YZn₆Ga₂ (space group P4/mmm); r²SCAN+rVV10; density of states within about 0.4 eV of the Fermi energy: 0.216 states/eV per atom
Nb₂Ge (space group I4/mcm); HSE06; density of states within about 0.4 eV of the Fermi energy: 0.531 states/eV per atom
Co₁₁Cu₃ (space group P6̄m2); EAM (force field); GH: 64.31 GPa; VRH-averaged elastic modulus E: 170.9 GPa; single-crystal elastic constant C11: 252.4 GPa; single-crystal elastic constant C12: 141.6 GPa; single-crystal elastic constant C13: 99.26 GPa; single-crystal elastic constant C33: 315.1 GPa
FrIBrCl (space group R3m), substitutional Se on the I site (Se_{I}), 1 in every 8 substituted; MS-B86bl; net spin magnetic moment per cell: 0.999 Bohr magnetons; maximum local spin moment: 0.449 Bohr magnetons
Hf₂Sb (space group I4/mmm), (0 0 1) facet, d_slab = 14.2 Å; HSE06; E_vac − EF: 4.19 eV
CdHgTe2, Zn substituting for Hg in a sheet, 1 in 8; HSEsol; E_vac − E_CBM: 3.67 eV
Cs₄CrSeS₃ (space group Cm); PBEsol; total magnetic moment per atom: 0.22 Bohr magnetons per atom
FrNa₂P (space group Pmmn); PBEsol; GH: 8.27 GPa; VRH-averaged elastic modulus E: 21.18 GPa; Poisson's ratio (Hill): 0.281; isotropic aggregate VP: 2.626 km s⁻¹; transverse wave speed cT in a polycrystalline solid: 1.450 km s⁻¹; Debye characteristic temperature from elastic data: 152.0 K
Cr₃Pd (space group Pm3̄n); MS1; density of states within about 0.4 eV of the Fermi energy: 1.331 states/eV per atom
MoReSe₄ (space group Pmmn); rVV10; E_form: -0.32 eV atom⁻¹
EuRhAl4Si2 (space group P4/mmm); HSE06; density of states within about 0.4 eV of the Fermi energy: 0.196 states/eV per atom; spin polarization near the Fermi level: 5.84 %; maximum local spin moment: 6.918 Bohr magnetons
Co₄Pt₅Cu (space group P4/mmm); WC; density of states within about 0.4 eV of the Fermi energy: 1.077 states/eV per atom; spin polarization near the Fermi level: -51.43 %; maximum local spin moment: 1.939 Bohr magnetons